CAM-B3LYP run on Cu3TaTe4 (space group P-43m) finished: calculated smallest direct gap = 4.768 eV